DFT results

Within r2SCAN, an O atom (bonded to 1 In and 3 Zn; 2.67 Å from the defect) at an O vacancy holding one H (charge -1; as H on metal; the missing O was bonded to 1 In and 3 Zn; nearest metals Zn at 1.7 Å, Zn at 1.9 Å, In at 2.1 Å, Zn at 2.6 Å and Zn at 2.9 Å) in amorphous indium-zinc oxide (1:5 In:Zn) (remark: such values missed their lab check; a learned potential made the glass; it may ionize in a larger cell; metals trap two of the electrons, and in HSE06 such forms are almost never as stable as charge +1) is found to have a quadrupole coupling C_Q of ¹⁷O of -3.06 MHz and a field-gradient asymmetry η of 0.26.
Within PBEsol on HSE06 geometries, a Nb_Ga center in beta-Ga2O3 [C2/m] (charge +1, spin 1/2, on the Ga site with 6 O at a mean 2.00 Å, about Cs symmetry, nucleus: Ga with 4 O at 1.82 to 1.90 Å, 3.38 Å from the atom with the most spin) is found to have a quadrupole coupling eQVzz/h of ⁶⁹Ga of 20.8 MHz and a net spin on the atom (in its Voronoi cell) of 0.002 electrons.
interstitial H near the interface of HfO2/SiO2 on Si(001) (second SiO2/HfO2 interface (3), 2.8 Å into the amorphous SiO2, coordinated to 1 O at q = +1, to 1 Si at q = -1) was studied in HSE06 (remark: one site in one model; includes a wider rearrangement of the stack; its rebonding leaves an atom further out short of a bond; this method missed its lab check), where its transition level above valence band of Si (+1/-1) equals 0.67 eV, its transition level below conduction band of Si (+1/-1) equals 0.46 eV, its transition level above valence band of amorphous HfO2 (+1/-1) equals 3.88 eV, its transition level below conduction band of amorphous HfO2 (+1/-1) equals 1.67 eV, its transition level above valence band of amorphous SiO2 (+1/-1) equals 4.48 eV and its transition level below conduction band of amorphous SiO2 (+1/-1) equals 2.99 eV.
Va_C–Va_Si in 4H-SiC (most favourable atomic arrangement for each defect charge) was studied in HSE06 (remark: the spin is unsure; not checked against measurements), where its change in formation energy at a hydrostatic volume change of -1.5% (charge 0) equals -42 meV, its change in formation energy at a hydrostatic volume change of +1.5% (charge 0) equals 19 meV, its change in formation energy at -2% biaxial strain in the (001) plane (charge 0) equals -138 meV, its change in formation energy at +2% biaxial strain in the (001) plane (charge 0) equals -84 meV, its change in formation energy at -1% strain under uniaxial stress along [100] in the most favourable orientation (charge 0) equals -78 meV and its change in formation energy at +1% strain under uniaxial stress along [100] in the most favourable orientation (charge 0) equals -31 meV.
Within B3LYP-D4/C-PCM, the second intermediate of aqueous Ge-Si bond oxidation by H2O2 in the SiGe cluster model Ge(OH)F2-SiH3 (3 further explicit waters, etchant at 1 mol/L, multistep oxidation; at this point: with the bond broken and nothing in its place) is found to have a Ge-Si distance (bond to the leaving group) of 4.532 Å.
A Si dangling bond (backed by three Si, a centre of the Pb family) with added F near the interface of SiO2/Si(001) (model 2) (depth in Si = 1.1 Å, relative to interface 1) was studied in HSE06 (remark: one site in one model; the site was built around H, so may be tight; a lower structure may be missing; not checked against measurements), where its passivation reaction energy (negative if exothermic) exchanging atoms with F2 molecules (Fermi level at mid-gap of Si) equals -4.67 eV and its passivation reaction energy (negative if exothermic) from HF, releasing 1/2 H2 (Fermi level at mid-gap of Si) equals -1.76 eV.
Within HSE06, Ti_Hf–Zr_Hf in monoclinic HfO2 [P2_1/c] (charge +1, spin 1/2, about C1 symmetry, nucleus: O with 1 Zr at 2.03 Å and 2 Hf at 2.07 to 2.15 Å, 2.75 Å from the atom with the most spin) is found to have a principal ¹⁷O hyperfine value (smallest in size) of 0.18 MHz, a principal ¹⁷O hyperfine value (middle in size) of 0.37 MHz, a principal ¹⁷O hyperfine value (largest in size) of -18.8 MHz and a core-polarization part of the isotropic ¹⁷O hyperfine coupling of 5.25 MHz.
*Hf(NH3)F3 → *Hf(NH2)F3 + *H on the Hf/N-terminated HfN(100) facet was studied in optB88-vdW//rev-vdW-DF2 (remark: the same calculation in rev-vdW-DF2 missed its lab check; the barrier may be too low, as DFT didn't follow the whole path), where its activation barrier from the adsorbed reactant equals 0.11 eV.